Computed values

Within ωB97M-V//r2SCAN+rVV10, bis(ethylcyclopentadienyl)ruthenium adsorbed on hydroxylated m-HfO2(-111) (2.3 terminal OH/nm², 2.3 bridging OH/nm²) (supercell area of 1.31 nm²) (remark: not checked against measurements) is found to have a molecular adsorption energy (negative if bound) of -1.20 eV.
MoO2Cl2 adsorbed on a full inhibitor layer of 1,2-ethanedithiol (bound by ethanedithiol → C2H5S2* + ½ H2; 3.4 per nm²) on clean TiN(100) (supercell area of 1.78 nm²) was studied in r2SCAN+rVV10 (remark: not checked against measurements; the inhibitors move aside, over an unknown barrier; the reference layer relaxed to a lower form), where its molecular adsorption energy (negative if bound) equals -2.28 eV.